DFT results

amorphous GaZnO_x (Ga/Zn = 1/1), O atom (bonded to 1 Ga and 3 Zn; to 4 Zn without the defect; 3.63 Å from the defect) at an O vacancy holding one H (charge +1; as H on metal; the missing O was bonded to 1 Ga and 3 Zn; nearest metals Zn at 1.7 Å, Zn at 1.8 Å, Zn at 2.6 Å, Ga at 3.2 Å and Ga at 3.2 Å); r2SCAN meta-GGA (remark: not checked against measurements; a learned potential made the glass; includes a lasting rearrangement of the glass; without the cell's charged background, about 0.2 eV higher per unit of positive charge; with the core hole its sign may differ); initial-state ΔBE(O 1s) vs. the O mean in the defect-free film: -0.26 eV; initial-state contribution to the O 1s binding energy shift, referenced to the same atom with no defect present: -0.04 eV
amorphous InZnO_x (In/Zn = 5/1), O atom (bonded to 3 In and 1 Zn; 3.35 Å from the defect) at an O vacancy holding two H (charge 0; as two H on metals; the missing O was bonded to 3 In; nearest metals In at 2.0 Å, In at 2.1 Å, In at 2.3 Å, In at 2.8 Å and In at 3.3 Å); r2SCAN meta-GGA (remark: not checked against measurements; a learned potential made the glass; with the core hole its sign may differ); initial-state ΔBE(O 1s) vs. the O mean in the defect-free film: -0.49 eV; initial-state contribution to the O 1s binding energy shift, referenced to the same atom with no defect present: 0.01 eV
low-density non-crystalline InGaZnO4 (mass density 5.24 g/cm³), O atom (bonded to 2 In and 1 Ga; 3.86 Å from the defect) at an O vacancy (charge +2; the missing O was bonded to 1 In and 3 Zn; nearest metals In at 2.2 Å, Zn at 2.3 Å, Zn at 2.4 Å, Zn at 2.5 Å and Ga at 3.6 Å); r2SCAN meta-GGA (remark: not checked against measurements; a learned potential made the glass; includes a lasting rearrangement of the glass; without the cell's charged background, about 0.2 eV higher per unit of positive charge; with the core hole its sign may differ); initial-state ΔBE(O 1s) vs. the O mean in the defect-free film: -0.04 eV; initial-state contribution to the O 1s binding energy shift, referenced to the same atom with no defect present: 0.31 eV
amorphous In-Ga-Zn oxide (In:Ga:Zn = 2:2:1), O atom (bonded to 3 In and 1 Ga; to 2 In and 1 Ga without the defect; 3.74 Å from the defect) at interstitial H (charge -1; as a hydroxyl; nearest metals In at 2.6 Å, In at 2.6 Å, In at 2.8 Å, Zn at 3.1 Å and In at 3.2 Å); r2SCAN meta-GGA (remark: not checked against measurements; a learned potential made the glass; metals trap two of the electrons, and in HSE06 such forms are almost never as stable as charge +1; includes a lasting rearrangement of the glass; without the cell's charged background, about 0.2 eV higher per unit of positive charge; with the core hole its sign may differ); initial-state ΔBE(O 1s) vs. the O mean in the defect-free film: -0.14 eV; initial-state contribution to the O 1s binding energy shift, referenced to the same atom with no defect present: 0.23 eV
amorphous InZnO_x (In/Zn = 1/1), O atom (bonded to 3 In and 1 Zn; to 2 In and 1 Zn without the defect; 3.86 Å from the defect) at an O vacancy (charge 0; the missing O was bonded to 2 In and 1 Zn; nearest metals In at 1.7 Å, Zn at 1.7 Å, In at 1.8 Å, Zn at 3.4 Å and Zn at 3.5 Å); r2SCAN meta-GGA (remark: not checked against measurements; a learned potential made the glass; with the core hole its sign may differ); initial-state ΔBE(O 1s) vs. the O mean in the defect-free film: -0.22 eV; initial-state contribution to the O 1s binding energy shift, referenced to the same atom with no defect present: 0.13 eV
amorphous InGaO_x (In/Ga = 1/1), O atom (bonded to 2 In and 1 Ga; 2.52 Å from the defect) at interstitial H (charge -1; as a hydroxyl; nearest metals Ga at 2.4 Å, Ga at 2.5 Å, Ga at 2.5 Å, Ga at 2.8 Å and In at 2.9 Å); r2SCAN meta-GGA (remark: not checked against measurements; a learned potential made the glass; it may ionize in a larger cell; metals trap two of the electrons, and in HSE06 such forms are almost never as stable as charge +1; includes a lasting rearrangement of the glass; without the cell's charged background, about 0.2 eV higher per unit of positive charge; with the core hole its sign may differ); initial-state ΔBE(O 1s) vs. the O mean in the defect-free film: -0.39 eV; initial-state contribution to the O 1s binding energy shift, referenced to the same atom with no defect present: -0.40 eV
amorphous In-Ga-Zn-O (In:Ga:Zn = 3:1:1), O atom (bonded to 2 In, 1 Ga and 1 Zn; 2.22 Å from the defect) at an O vacancy holding one H (charge -1; as H on metal; the missing O was bonded to 2 In and 2 Zn; nearest metals Ga at 1.6 Å, In at 1.6 Å, Zn at 2.1 Å, Ga at 3.2 Å and Zn at 3.4 Å); r2SCAN meta-GGA (remark: not checked against measurements; a learned potential made the glass; it may ionize in a larger cell; metals trap two of the electrons, and in HSE06 such forms are almost never as stable as charge +1; without the cell's charged background, about 0.2 eV higher per unit of positive charge; with the core hole its sign may differ); initial-state ΔBE(O 1s) vs. the O mean in the defect-free film: 0.41 eV; initial-state contribution to the O 1s binding energy shift, referenced to the same atom with no defect present: 0.01 eV
amorphous In-Ga-Zn oxide (In:Ga:Zn = 2:1:2), O atom (bonded to 1 In, 1 Ga and 1 Zn; 3.07 Å from the defect) at an O vacancy (charge 0; the missing O was bonded to 2 In and 2 Zn; nearest metals Zn at 1.6 Å, Zn at 1.7 Å, In at 1.9 Å, In at 2.6 Å and Ga at 3.4 Å); r2SCAN meta-GGA (remark: not checked against measurements; a learned potential made the glass; with the core hole its sign may differ); initial-state ΔBE(O 1s) vs. the O mean in the defect-free film: -0.46 eV; initial-state contribution to the O 1s binding energy shift, referenced to the same atom with no defect present: -0.03 eV